## AgBiS2 [Fd-3m]
HSE06 hybrid DFT results
theoretical least direct gap: 2.29 eV